Simulation summary

Within r²SCAN, Ca2CuIrO6 (No. 14) is found to have a NN Cu–O separation of 1.94 Å, a NN Ir–O separation of 1.94 Å and a NN Ca–O separation of 2.31 Å.
BaCu3Pd4O12 (No. 204) was studied in r²SCAN, where its NN Cu–O separation equals 1.87 Å, its NN Pd–O separation equals 2.05 Å and its NN Ba–O separation equals 2.76 Å.